Calculated properties

According to r2SCAN molecular dynamics, one impact of a neutral 25 eV H atom on two-dimensional WSe₂ monolayer (at normal incidence, lateral offsets 0.51 Å from Se at the top and 1.48 Å from W 1.7 Å down from the top, surface at 0 K) (remark: the pseudopotentials make the closest collision's repulsion too low; one trajectory, not a mean) has a largest depth attained by H along the inward normal from the uppermost host atom (negative above it) of -0.21 Å, a distance of closest approach between the projectile and any Se atom of 0.74 Å, a distance of closest approach between the projectile and any W atom of 2.17 Å, a max. recoil KE of any Se slab atom of 1.12 eV and a max. recoil KE of any W slab atom of 0.19 eV.

At the HSE06-D3(BJ)//r2SCAN+rVV10 with a CCSD(T) cluster correction level, the reaction Cl(g) + H* → HCl(g) (abstraction by a radical) at a surface Si atom on H/Si(111) (simulation cell of area 1.15 nm²) (remark: r2SCAN+rVV10 missed its lab check on barriers; a lower path may exist; a state is metallic, and so sensitive to the k-mesh; its electronic state is in doubt; other bonds change too) shows a ΔE‡ relative to separated reactants of -0.38 eV and a reverse barrier height measured from the adsorbed product state of 0.72 eV.